Computed values

Calculations on alpha-potassium tetrahydroborate(110) surface in F-43m, No. 216 (slab thickness = 7.1 Å) with PBE yield a distance between the film's outermost nuclei of 6.626 Å and a shortest distance between two atoms of 1.226 Å.
With PBE, we obtain for VMoH(010) surface in Cm, No. 8 (slab thickness = 4.7 Å) a distance between the film's outermost nuclei of 3.833 Å and a shortest distance between two atoms of 1.769 Å.
With PBEsol, we obtain for Li3Ga2(0001) surface in R-3m, No. 166 (slab thickness = 18.4 Å) a distance between the film's outermost nuclei of 17.10 Å and a shortest distance between two atoms of 2.560 Å.
Calculations on the (110) surface of fluorite-type ScH2 in Fm-3m (5.0 Å film) with r2SCAN yield a distance between the film's outermost nuclei of 3.628 Å and a shortest distance between two atoms of 1.970 Å.